Computed values

Compound & Symmetry & Theory & Electron effective mass [electron masses] \\
\hline
GaAlB3N5 & R3m & PBEsol & 0.44 \\